DFT results

Within rev-vdW-DF2, surface-bound Al(CH3CH(CH2)CH3)F2 on the (110) facet of gamma-phase TiAl terminated by aluminum atoms is found to have a shortest aluminum-aluminum bond from adsorbate to surface of 2.81 angstrom, a shortest Al-Ti distance (adsorbate Al, surface Ti) of 2.86 angstrom, a shortest F-Al distance (adsorbate F, surface Al) of 1.88 angstrom, a d(Al–C) in the adsorbate of 1.98 angstrom, a C-C bond length of the adsorbed species of 1.53 angstrom and a d(Al–F) in the adsorbate of 1.86 angstrom. The V_O defect in bixbyite yttrium sesquioxide (charge +1, spin 1/2, about C1 symmetry, nucleus: O with 4 Y at 2.21 to 2.37 Å, 2.21 Å from the atom with the most spin) was studied in r2SCAN on HSE06 geometries, where its CQ(¹⁷O) equals 0.93 MHz and its atomic spin population (Voronoi partitioning) equals 0.049 electrons. Ge at the Σ5 (310)[001] symmetric tilt grain boundary in bcc Mo (substituting for Mo 2.1 Å from the boundary plane, one solute atom per 0.78 nm²) was studied in DFT (r2SCAN) (remark: this method missed its lab check), where its segregation energy relative to a substitutional site in bulk Mo (negative = favorable segregation) equals -0.25 eV. Nb-doped 2H-WSe2 (P63/mmc, 12.5% of W sites substituted, 2.0×10²¹ cm⁻³) (layered bulk, periodic dopants (q = 0), undoped r2SCAN+rVV10 cell, w/o SOC) was studied in HSE06 on r2SCAN+rVV10 geometries (remark: this method missed its lab check), where its Drude effective mass for an equal density of holes in the rigid bands of the undoped host equals 0.838 mₑ and its bare plasma energy for the same number of holes in the rigid bands of the undoped host equals 1.82 eV. oxygen vacancy (V_O) in amorphous InGaZnO4 quenched at 3 K/ps (mean across samples, EF at CBM, reservoir ½O2) was studied in DFT (r2SCAN) (remark: a learned potential made the glass; not checked against measurements), where its formation energy of the most favorable site in the +2 charge state equals 2.00 eV and its formation energy of the most favorable site in the 0 charge state equals 2.80 eV. Within r2SCAN+rVV10, a free-standing Hf0.5Zr0.5O2 slab (parent phase: polar orthorhombic Pca21, orientation: (001), cation layers: 6) (polar axis c, Hf and Zr in alternate planes, at -1.5% biaxial strain, bare, faces named by its polarization as cut) (remark: not checked against measurements; the film left that phase as it relaxed, and what it became depends on the search) is found to have an average bond distance in metal layer 1 counting from the positively polarised surface of 2.051 angstrom, an average bond distance in metal layer 2 counting from the positively polarised surface of 2.108 angstrom, an average bond distance in metal layer 3 counting from the positively polarised surface of 2.114 angstrom, an average bond distance in metal layer 4 counting from the positively polarised surface of 2.114 angstrom, an average bond distance in metal layer 5 counting from the positively polarised surface of 2.108 angstrom and an average bond distance in metal layer 6 counting from the positively polarised surface of 2.051 angstrom. the gas-phase dissociative ionization e⁻ + Ge(OMe)4 → Ge(OMe)3 + OCH3⁺ (rearranged) + 2 e⁻ was studied in ωB97M-V//ωB97X-D3(BJ) (remark: not checked against measurements), where its thermodynamic energy threshold E_thr at 0 K equals 10.98 eV. the gas-phase dissociative ionization e⁻ + W(OMe)4 → W(OMe)3⁺ + OCH3 + 2 e⁻ was studied in B2GP-PLYP-D3(BJ)//ωB97X-D3(BJ) (remark: not checked against measurements), where its thermodynamic energy threshold E_thr at 0 K equals 9.49 eV.